Simulation summary

HISS run on (11-20)-oriented hexagonal Co-Cu compound Co5Cu surface (space group P-6m2, hexagonal), t_film = 3.7 Å finished: calculated band gap = 0.00 eV
vdW-DF2 run on orthorhombic Sb3AsS6 (space group Pmc21, orthorhombic) finished: calculated band gap = 0.93 eV
r2SCAN+SOC run on W5RuPt4 (space group P4/mmm), (101) surface, 10.8 Å film finished: calculated band gap = 0.00 eV
PBEsol run on ZrAg2In (space group Fm-3m), (110) surface, 9.5 Å film finished: calculated band gap = 0.00 eV
HSE06 run on La2HfZrPt2 (space group Ibam), (001) surface, 9.3 Å film finished: calculated band gap = 0.00 eV
HISS run on (110)-oriented tetragonal Co-Pt-Cu compound Co3Pt4Cu surface (space group P4/mmm, tetragonal), t_film = 7.6 Å finished: calculated band gap = 0.00 eV
GAM run on In3GaP2Sb2 (space group Amm2) finished: calculated band gap = 0.00 eV
PBEsol run on trigonal rubidium lithium rhodium fluoride RbLiRhF6 (space group P312, trigonal) finished: calculated band gap = 0.00 eV
r2SCAN+SOC run on (110)-oriented tetragonal Zr-Nb-Au compound Zr2NbAu surface (space group P4/mmm, tetragonal), t_film = 7.3 Å finished: calculated band gap = 0.00 eV
HSE06 run on Ta2Mn (space group I4/mmm), (001) surface, 4.8 Å film finished: calculated band gap = 0.00 eV
HSE06 run on Zr4RhGe (space group I422), (100) surface, 9.8 Å film finished: calculated band gap = 0.00 eV
r2SCAN+rVV10 run on (11-20)-oriented hexagonal strontium ruthenium germanide SrRuGe3 surface (space group P63/mmc, hexagonal), t_film = 9.2 Å finished: calculated band gap = 0.00 eV